Calculated properties

Compound  Space group  Theory  Average volume per atom [Å3/atom]
Hf5CN4  #166  PBE  12